DFT results

With r2SCAN meta-GGA, we obtain for Zn$_\text{i}$ diffusion in cubic boron nitride (path: the lowest for long-range travel, charge 0) (remark: it may have changed its form; not checked against measurements) an activation energy for migration in the most favorable orientation, (001) biaxial strain of -2% of 4.185 eV. Calculations on Cu$_\text{i}$ diffusion in bixbyite scandia (path: the lowest for long-range travel, charge +2) with r2SCAN meta-GGA (remark: a rival form or path lies close; the supercell may bias an open shell's anisotropy; it may have changed its form; not checked against measurements) yield an activation energy for migration in the most favorable orientation, (001) biaxial strain of -2% of 0.679 eV.